Computed values

At the PBE0-D3(BJ)//ωB97X-D3(BJ) level, gas-phase negative ion formation via e⁻ + HCOCl → HCO⁻ + Cl (remark: not checked against measurements) shows a thermochemical threshold at 0 K of 3.36 eV.

At the ωB97M-V//ωB97X-D3(BJ) level, the gas-phase dissociative electron attachment e⁻ + HfCp(NH2)3 → Hf(NH2)3⁻ + Cp (remark: not checked against measurements) shows a thermochemical threshold at 0 K of 4.20 eV.

At the optB88-vdW//rev-vdW-DF2 level, the surface reaction CH₂OH_ads → CHOH_ads + H_ads on single-crystal Mo(110) (remark: not checked against measurements) shows a reaction energy with each species adsorbed separately of -0.16 eV.

At the PBE0-D3(BJ)/SMD//B3LYP-D4 with 12 explicit outer waters level, the reaction [Fe(H₂O)₆]³⁺ + NH₂OH ⇌ [Fe(NH₂OH)(H₂O)₅]³⁺ + H₂O in aqueous solution (ligand, in any protonation state: hydroxylamine) (remark: the same calculation in ωB97M-V/SMD missed its lab check; the method's mean absolute error on like measurements is 2.2 log units) shows a log K for binding at 25 °C of 6.6.

According to RPBE//r2SCAN+rVV10, the etch step (*O)SiF3 + H2S(g) → *OH + SiF3(SH)(g) (H2S breaking the last Si-O back bond; once the site has reacted with 2 HF) on amorphous SiO₂ surface with a coverage of 4.1 OH/nm² (reacting Si initially has nearest neighbors F at 1.56, 1.57 and 1.57 Å and O at 1.60 Å and loses its bond to the one at 1.60 Å, 1.45 nm² cell) (remark: not checked against measurements; a better way to the gas may need less; one patch of a glass that a learned potential made; one site of one small amorphous model; the surface is metastable, as it has a lower form) has a desorption energy of the gas-phase product of -0.13 eV.

At the LC-ωPBE-D3(BJ)/SMD//B3LYP-D4 level, the aqueous cleavage of the Si-F bond of Si(OSiH3)2(OH)-F (a cluster model of fluorinated SiO2) by OH⁻ (3 additional explicit water molecules, 1 M etchant, associative mechanism) (remark: this method missed its lab check; the change with temperature is unreliable) shows a per-bond log10 TST rate (rate in s⁻¹) for 1 M etchant at T = 80 °C of 2.9.

At the r2SCAN+rVV10 level, one CO molecule in organosilicate glass (SiCOH) with one methyl group to three Si (modelled as Si30C10O55H30) (at one cell's bottleneck, in a ring of 12 Si and 12 O atoms, centred 1.68 Å from the nearest atom of the undisturbed glass, closest contact O to H 2.33 Å, at the transition state) (remark: the glass is a bond-switching model) shows a highest harmonic vibrational wavenumber of the guest in the rigid glass of 2160 1/cm, a rigid-host harmonic frequency ω of guest mode 2 (in descending order of frequency) of 270 1/cm, a 3rd highest guest harmonic frequency in the frozen-host approximation of 170 1/cm, a 4th highest harmonic vibrational wavenumber of the guest in the rigid glass of 160 1/cm and a 5th highest harmonic vibrational wavenumber of the guest in the rigid glass of 140 1/cm.

According to harmonic transition-state theory on optB88-vdW//rev-vdW-DF2, the reaction CH3C(C)CCH2* → CH3CC* + CH2C* on Ru(0001) (remark: the same calculation in rev-vdW-DF2 missed its lab check on barriers) has a log10 of the forward rate constant in s⁻¹ at 200 °C of 3.9, a log10 of the forward rate constant in s⁻¹ at 300 °C of 5.6, a log10 of the forward rate constant in s⁻¹ at 400 °C of 6.8 and a log10 of the reverse reaction rate per site in s⁻¹ at unit coverages and 300 °C of 3.3.